TM gives a neutral Pt-on-Ru antisite (next to 6 Pt and 6 Ru) in Ru5Pt3 (space group Cmm2) (32-atom cell, Ru-rich) (remark: doubtful: it includes the strain energy of another functional's geometry) a formation energy of 0.14 eV.
HSE06 gives a neutral As vacancy in SrRu2GeAs (space group I4mm) (25-atom supercell, referenced to the pure elements) (remark: doubtful: it includes the strain energy of another functional's geometry) a formation energy of 5.14 eV.
HSE06 predicts that a neutral O vacancy in anti-K2NiF4-type K4OBr2 (35-atom supercell, referenced to the pure elements) (remark: doubtful: it includes the strain energy of another functional's geometry) has a formation energy of 4.60 eV.
PBEsol predicts that a neutral O vacancy in AgNO3 (space group R-3c) (30-atom cell, from the pure elements) has a formation energy of 1.18 eV.
r2SCAN+SOC gives a neutral native Sc interstitial in ScHfSb (space group P4/nmm) (24-atom supercell, referenced to the pure elements) a formation energy of 3.09 eV.
MS0 predicts that a neutral V vacancy in SrHfV2O8 (space group P-1) (36-atom cell, from the pure elements) (remark: doubtful: it includes the strain energy of another functional's geometry) has a formation energy of 11.85 eV.
HSE06 predicts that a neutral Pb vacancy (next to 3 S and 2 Te) in Pb6S4SeTe (space group Cm) (36-atom supercell, referenced to the pure elements) (remark: doubtful: it includes the strain energy of another functional's geometry) has a formation energy of 2.02 eV.
PBEsol gives a neutral Mo-on-Fe antisite defect in MgMoFe4 (space group F-43m) (24-atom supercell, referenced to the pure elements) (remark: doubtful) a formation energy of 0.74 eV.
r2SCAN+rVV10 gives a neutral Hf-on-Ti antisite defect (site 1 of 3) in HfTi3Pd2 (space group P4mm) (24-atom supercell, referenced to the pure elements) a formation energy of 0.06 eV.
PBEsol predicts that a neutral Ga vacancy (site 3 of 3) in Sr2ZnGa4Al3 (space group P-4m2) (30-atom supercell, referenced to the pure elements) has a formation energy of 1.63 eV.
PET-OMAD-S+D3(BJ) (machine-learned potential) predicts that a neutral S vacancy (next to 2 Cd and 2 Zn) in CdZn3STe3 (space group Pm) (32-atom supercell, referenced to the pure elements) has a formation energy of 3.22 eV.
r2SCAN+D4 predicts that a neutral native Al interstitial in InGa5AlSb7 (space group Cm) (28-atom supercell, referenced to the pure elements) (remark: doubtful) has a formation energy of 2.46 eV.